First-principles data

According to r²SCAN with HSE06 band edges, F on S's site in MgS (space group R3m) (site 3a at 0 0 0.53) has a FWHM at 300 K of the luminescence from hole capture by a centre of charge 0 of 0.61 eV. According to r²SCAN with HSE06 band edges, the point defect V_O in Sr3MgPtO6 (space group #167) (remark: further charges may be stable) has a luminescence band width at 300 K for capture of an electron by the defect with charge +1 of 0.59 eV. At the r²SCAN with HSE06 band edges level, the point defect K_Ba in Ba(NO3)Cl (space group #62) (remark: further charges may be stable) shows a luminescence band width at 300 K for capture of an electron by the defect with charge 0 of 0.72 eV. At the r²SCAN with HSE06 band edges level, the point defect Nb_Zr in ordered Hf0.25Zr0.75O2 (space group #121) (site 4d at 0 0.5 0.25) shows a FWHM at 300 K of the luminescence from hole capture by a centre of charge 0 of 0.64 eV. According to r²SCAN+rVV10 with HSE06 band edges, Fe on Sc's site in Rb2TbScTe4 (space group P2/m) has a luminescence band width at 300 K for capture of an electron by the defect with charge 0 of 0.26 eV. According to r²SCAN with HSE06 band edges, the point defect S_i in TbSF (space group #129) has a luminescence band width at 300 K for capture of an electron by the defect with charge +1 of 0.40 eV. According to r²SCAN with HSE06 band edges, the point defect Se_B in AgBSe2 (space group #122) (remark: further charges may be stable) has a FWHM at 300 K of the luminescence from hole capture by a centre of charge -2 of 0.34 eV. At the r²SCAN with HSE06 band edges level, the point defect V_O in CaNb2O4 (space group #57) (site 4d at 0.49 0.64 0.25) shows a FWHM at 300 K of the luminescence from hole capture by a centre of charge -1 of 0.33 eV. According to r²SCAN with HSE06 band edges, the point defect O_i in Y3Ga5O12 garnet (remark: further charges may be stable) has a FWHM at 300 K of the luminescence from hole capture by a centre of charge -2 of 0.73 eV. According to r²SCAN+rVV10 with HSE06 band edges, the point defect Tm_Cs in CsTmS2 (space group #166) (remark: further charges may be stable) has a FWHM at 300 K of the luminescence from hole capture by a centre of charge +1 of 0.45 eV. According to r²SCAN+rVV10 with HSE06 band edges, the point defect Se_P in fibrous red phosphorus (P) (site 2i at 0.29 0.37 0.33) has a luminescence band width at 300 K for capture of an electron by the defect with charge +1 of 0.41 eV. According to r²SCAN with HSE06 band edges, the point defect V_O in octalithium plumbate (Li8PbO6) (space group #148) (remark: further charges may be stable) has a luminescence band width at 300 K for capture of an electron by the defect with charge +2 of 0.70 eV.